Simulation summary

When ZrN in P-6m2, #187 is calculated with DFT (PBE) (remark: doubtful), the ⟨v<sub>F</sub>⟩ is 3.079 10⁵ m/s.